DFT results

PBEsol predicts that Ba3La4Se9 (R3) has a modulus of rigidity (Hill average) of 14.98 GPa, an E_Hill of 40.32 GPa, an elastic modulus C11 of 60.94 GPa, an elastic modulus C12 of 38.44 GPa and an elastic modulus C13 of 29.69 GPa.